Task: estimate the r²SCAN result for YThCo10 in Cmmm.
Answer: volume 14.1 Å³ per atom